First-principles data

With r2SCAN meta-GGA, we obtain for the 11 O atoms (those within 4 Å of the defect) at interstitial H (charge -1; as H on metal; nearest metals In at 1.7 Å, Ga at 2.6 Å, In at 2.7 Å, Ga at 2.8 Å and Zn at 2.8 Å) in amorphous oxide with a metal composition of In:Ga:Zn = 1:4:1 (remark: not checked against measurements; a learned potential made the glass; usually not the lowest form at this charge; without the cell's charged background, about 0.2 eV higher per unit of positive charge) a mean O 1s binding energy shift in the initial-state approximation, relative to the same atoms without the defect of -0.25 eV.
Calculations on the 14 O atoms (those within 4 Å of the defect) at an O vacancy (charge +2; the missing O was bonded to 2 In and 1 Ga; nearest metals Ga at 2.0 Å, In at 2.1 Å, In at 2.5 Å, In at 3.0 Å and In at 3.2 Å) in amorphous In-Ga-O with In:Ga = 1:2 with r2SCAN meta-GGA (remark: not checked against measurements; a learned potential made the glass; without the cell's charged background, about 0.2 eV higher per unit of positive charge) yield a mean O 1s binding energy shift in the initial-state approximation, relative to the same atoms without the defect of 0.26 eV.